Computed values

monoclinic BiLaLi2S4 (space group C2/m, No. 12) / PBE0@PBE / computed energy gap 3.28 eV